Calculated properties

MgPt₂Sn₂ (C2/m) | r²SCAN | ε′(633 nm) -1.5 | dielectric loss factor ε″ at 633 nm wavelength 18
LaY2MgCo (P4/mmm) | r²SCAN | nearest-neighbour La–Co distance 2.58 Å | nearest-neighbour Y–Co distance 2.67 Å | nearest-neighbour Y–Mg distance 3.72 Å
Ti₃Pd₂In₂ (R-3m) | r²SCAN | lightness in the CIE L*a*b* color space 76 | a* value 2 | CIELAB b* 3 | metric chroma C*_ab 4
Ba₃OS₂ (C2/c) | r²SCAN+rVV10 | formation energy from the elements -2.47 eV per atom